Calculated properties

V-W-Fe compound V2WFe (space group P4/mmm, tetragonal)
functional: r2SCAN
NN V–Fe separation: 2.58 Å
NN V–W separation: 2.63 Å

magnesium titanium oxide MgTi2O4 (space group P1, triclinic)
functional: r2SCAN+U
mean net atomic charge of Mg from Bader analysis: 1.75 e
mean net atomic charge of Ti from Bader analysis: 2.03 e
mean net atomic charge of O from Bader analysis: -1.45 e

Pd-Pt-Cu compound Pd3PtCu3 (space group R-3, rhombohedral)
functional: r2SCAN
atomic volume: 13.6 Å³/atom

K3AsSe3 (space group P2_13, cubic)
functional: r2SCAN+rVV10
compression modulus: 17 GPa

Mg-Ag-Al compound MgAg3Al2 (space group P6_3/mmc, hexagonal)
functional: r2SCAN
ΔHf: -0.06 eV per atom

chromium vanadium telluride CrV2Te4 (space group Cm, monoclinic)
functional: r2SCAN
atomic volume: 24.8 Å³/atom

barium iron niobium oxide Ba3FeNb2O9 (space group C2/m, monoclinic)
functional: HSE06
calculated minimum direct band gap: 2.09 eV

YbCmSe3 (space group Cmcm)
functional: r2SCAN+rVV10
plasma frequency ωp: 1.19 eV
root-mean-square Fermi velocity: 1.39 ×10⁵ m/s
product of resistivity and mean free path: 76.1 ×10⁻¹⁶ Ω m²
lowest Drude plasma frequency: 0.96 eV
maximum plasma frequency: 1.32 eV
ρλ product along the best axis: 54.3 ×10⁻¹⁶ Ω m²

KFeP2S7 (space group C2)
functional: HSE06
calculated minimum direct band gap: 2.20 eV

Ta-Cr compound Ta3Cr (space group P4/mmm, tetragonal)
functional: r2SCAN
atomic volume: 16.5 Å³/atom

(H3O)ClO4 (space group P2_1/c, monoclinic)
functional: r2SCAN+rVV10
effective hole mass along a direction 10° from the a axis: 7.8 m_e
hole effective mass at 10 degrees from the direction perpendicular to the ab plane: 12 m_e
mh* along b: 50 m_e

Ca-Pt-Al compound CaPt3Al5 (space group Cmcm, orthorhombic)
functional: r2SCAN
ε2 at 0.5 eV excluding the intraband (Drude) term: 71
ε2 at 0.75 eV excluding the intraband (Drude) term: 48
ε2 at 1 eV excluding the intraband (Drude) term: 31
ε2 at 1.25 eV excluding the intraband (Drude) term: 29
ε2 at 1.5 eV excluding the intraband (Drude) term: 25
ε2 at 2 eV excluding the intraband (Drude) term: 12